r2SCAN-D4//ωB97X-D3(BJ) predicts that the protolytic elimination of HF from HfF4 + HI to form HfF3I in the gas phase (remark: the same calculation in ωB97M-V missed its lab check on activation energies; the saddle lies below the separated products) has an activation enthalpy ΔH‡ at 298 K for the singlet pathway from isolated reactants of 14.5 kJ mol⁻¹.
RPBE//rev-vdW-DF2 gives the reaction CH2* → CH* + H* on Al-terminated γ-TiAl(110) (remark: not checked against measurements) a reaction energy E_rxn, non-interacting separate adsorbates of -0.29 eV.
PBEsol on r2SCAN+rVV10 geometries predicts that TiO2 (anatase, 8 f.u.) with Sc on 1 of the Ti sites and Cl on 1 of the O sites (most favorable arrangement found, P1 symmetry, no external stress, a ≤ b in the ideal anatase frame) (remark: this method missed its lab check; functionals give different space groups) has an optical dielectric constant along the a axis of 6.38, an ion-clamped dielectric constant along b of 6.21 and an electronic (ion-clamped) permittivity along c of 6.04.
rev-vdW-DF2 gives Ta(HCl)(NH)Cl on N-terminated ε-TaN(10-11) (remark: some starts fell apart, so it may be short-lived) a net charge of the adsorbed species by Bader analysis of -0.30 e, a work function change upon adsorption at one adsorbate per 1.12 nm² of -0.29 eV and an ω_max of the adsorbate (harmonic) of 3341 cm^-1.
HSE06+rVV10 on r2SCAN+rVV10 geometries gives Fe/1H-MoS2 free-standing monolayer with a four-S vacancy cluster made of two adjacent empty columns (one Fe atom) (remark: the same calculation in r2SCAN+rVV10 missed its lab check) an adsorption energy at the most stable site, relative to the isolated atom (positive = bound) of 3.84 eV, a ΔETS for atom permeation, referenced to the gas-phase atom of -1.77 eV, a most favourable site energy, adatom on the perfect sheet taken as zero of -2.81 eV and an energy relative to an adatom on the pristine sheet at the transition state for passing through of -0.74 eV.
ωB97X-D3(BJ) gives gaseous WF3Cl⁻ (doublet, anion of: chlorotrifluorotungsten) a zero-point vibrational energy of 0.186 eV, a lowest harmonic vibrational frequency of 105 cm^-1 and a highest harmonic frequency ω_max of 666 cm^-1.
r2SCAN on HSE06 geometries predicts that a titanium–oxygen divacancy in rutile (TiO2) (charge -1, spin 1/2, about C1 symmetry, nucleus: O with 3 Ti at 1.95 to 1.98 Å, 2.45 Å from the atom with the most spin) (remark: this charge is never the stable one) has an oxygen-17 quadrupole coupling constant (QCC) of 1.48 MHz and a local spin population from Voronoi analysis of 0.129 electrons.
B2GP-PLYP-D3(BJ)//ωB97X-D3(BJ) gives the ionizing collision of an electron with a free NbF2Cl molecule producing NbF2 + Cl⁺ + 2e (remark: not checked against measurements) a reaction threshold energy from thermochemistry at 0 K of 17.26 eV.
PBE0-D3(BJ) on r2SCAN+rVV10 geometries predicts that the reaction Si-O + HF → Si-F + H-O of one molecule with one Si-O bond in Si27C18O45H54 model of organosilicate glass (SiCOH) with a methyl-to-silicon ratio of 2:3 (lowest located in a site search for this bond type) (remark: barely checked against measurements; the glass is a bond-switching model; probably about 0.2 eV too low, to judge by coupled cluster on molecules) has an energy of the activated complex relative to the free gas and the bare glass of 0.69 eV.
optB88-vdW//rev-vdW-DF2 gives the reaction CH3C(CH2)CH2* → tmm* + H* on Si-terminated tetragonal WSi2(112) (tmm: trimethylenemethane) (remark: the same calculation in rev-vdW-DF2 missed its lab check) an activation energy (Ea) relative to the adsorbed reactant state of 0.95 eV.
PBEsol on rescaled r2SCAN geometries (VASP) predicts that interstitial Ag at the extrinsic stacking fault on (111) in Ge (Fd-3m) (charge +1, relative to its lowest site in the bulk) (remark: not checked against measurements) has a site energy at 0.4 Å from the fault center with 4 Ge neighbors of -0.048 eV and a site energy at 3.3 Å from the fault center with 6 Ge neighbors of -0.171 eV.
DD-r2SCAN gives a hydrogen interstitial in corundum (Al2O3) (ground-state structure at each charge state q) (remark: not checked against measurements) a relaxation volume in charge state -1 with the Fermi level at the valence band maximum of 5.1 Å^3, a relaxation volume in charge state -1 with the Fermi level at the conduction band minimum of -3.0 Å^3, a linear strain dependence of the formation energy under in-plane biaxial tension on (001), defect charge -1, Fermi level pinned at the valence band edge of -378 meV/% and a dE_f/dε (uniaxial stress ∥ [100], tensile ε > 0, q = -1, EF = E_VBM) of -133 meV/%.